Computed values

r2SCAN run on Li4Sr3Si2N6 (110) (space group C2/m), half a layer of Sr termination above N, from the bulk band edges finished: electron affinity = -0.62 eV
r2SCAN run on spinel CoRh2S4 (110), S termination above Rh, from the bulk band edges finished: electron affinity = 4.89 eV
HSE06 run on LaZnPO (space group P4/nmm), (102) surface, ending in ZnO over P, from the bulk band edges finished: electron affinity = 2.82 eV
HSE06 run on Ga4SnSb2Se (101) (space group I-42m), Ga termination above Se, from the bulk band edges finished: electron affinity = 3.92 eV
r²SCAN+rVV10 run on In2Te5(II), (001) slab, Te termination above Te and In, from the bulk band edges finished: electron affinity = 4.09 eV
HSE06 run on Sn6SiO8 (100) (space group F-43m), 2 O termination above 4 Sn, from the bulk band edges finished: electron affinity = 3.98 eV
r²SCAN+U run on TiVO4 (001) (space group C2/m), O termination above VO, from the bulk band edges finished: electron affinity = 5.80 eV
r2SCAN run on Ga2TaSbO8 (space group Cmmm), (010) surface, ending in 2 O over Ga2TaSbO4, from the bulk band edges finished: electron affinity = 5.33 eV
HSE06 run on La11Mn3C18 (space group R-3), (0001) surface, ending in La over La9Mn3C18, from the bulk band edges finished: electron affinity = 2.13 eV
r²SCAN+rVV10 run on Na4Ge2Se5 (100) (space group P-1), half a layer of Na termination above Se and Na, from the bulk band edges finished: electron affinity = 2.84 eV
HSE06 run on ordered GeTe0.8S0.2 (100) (space group Imm2), Ge5Te4S termination above Ge5Te4S, from the bulk band edges finished: electron affinity = 3.96 eV
HSE06 run on Sr6YFe(BO3)6 (11-20) (space group R-3), SrO termination above Sr, from the bulk band edges finished: electron affinity = 1.10 eV
HSE06 run on Ruddlesden-Popper Ba2SnO4 (space group I4/mmm), (001) surface, ending in O over Ba, from the bulk band edges finished: electron affinity = 0.35 eV
r2SCAN run on Rb4P2S6·6H2O (100) (space group P21/c), half a layer of H termination above H, O, H, O, H, half a layer of H and Rb, from the bulk band edges finished: electron affinity = 0.69 eV
r2SCAN run on Sr6GeO8 (100) (space group Fm-3m), O termination above Sr4O2, from the bulk band edges finished: electron affinity = 1.56 eV
HSE06 run on alpha-SnS (101), Sn termination above Sn and S, from the bulk band edges finished: electron affinity = 3.65 eV [observed: SnS (Pnma): electron affinity 3.65 eV (single crystal, 300 K, XPS and IPES)]
HSE06 run on wurtzite MgSe (21-30), MgSe termination above MgSe, from the bulk band edges finished: electron affinity = 3.20 eV
HSE06 run on LaInO3 (space group P63cm), (21-30) surface, ending in half a plane of O over 0.5 In (out of LaInO), half a plane of O, LaIn0.5O2 (out of LaInO3) and LaInO3, from the bulk band edges finished: electron affinity = 2.72 eV
HSE06 run on BaGeTeO6 (space group P-6c2), (0001) surface, ending in half a plane of Ba over 3 O, from the bulk band edges finished: electron affinity = 0.10 eV
r2SCAN run on ordered In1.75Ga0.25O3 (110) (space group C2/c), In termination above 3 O, from the bulk band edges finished: electron affinity = 5.03 eV
r2SCAN run on Ba2Zn3As2O2 (101) (space group I4/mmm), half a layer of ZnO termination above As, from the bulk band edges finished: electron affinity = 3.45 eV
r2SCAN run on Ca3InP3 (001) (space group Pnma), Ca termination above Ca and P, from the bulk band edges finished: electron affinity = 1.47 eV
HSE06 run on MgSnF4 (space group P-1), (111) surface, ending in SnF over F, from the bulk band edges finished: electron affinity = 1.74 eV
HSE06 run on BaPbSi2O6 (010) (space group Cmcm), Ba termination above 4 O, from the bulk band edges finished: electron affinity = 0.07 eV
HSE06 run on Li2EuGeS4 (101) (space group I-42m), half a layer of Eu termination above S, from the bulk band edges finished: electron affinity = 2.14 eV
HSE06 run on PbC2O4·2H2O (010) (space group Pnma), 2 O termination above CH2, from the bulk band edges finished: electron affinity = 3.26 eV
r2SCAN run on NiCr2S4 (20-1) (space group C2/m), S termination above Cr, from the bulk band edges finished: electron affinity = 5.22 eV
HSE06 run on LaNb7O19 (space group P321), (10-10) surface, ending in 2 O over O and 3 O, from the bulk band edges finished: electron affinity = 3.78 eV
r2SCAN run on Ba3CaRuO6 (01-12) (space group R-3c), half a layer of BaCa termination above O, from the bulk band edges finished: electron affinity = 1.92 eV
r2SCAN run on SrZn(CO3)2 (10-14) (space group R-3), O termination above O and C, from the bulk band edges finished: electron affinity = 1.68 eV
r2SCAN run on Ca9Sn3O2 (10-10) (space group P-3m1), half a layer of Ca termination above CaSnO, 2 Ca and CaSn, from the bulk band edges finished: electron affinity = 1.97 eV
r2SCAN run on LiEu2(CN2)Br3 (100) (space group Fd-3m), half a layer of Br termination above Br, from the bulk band edges finished: electron affinity = 2.14 eV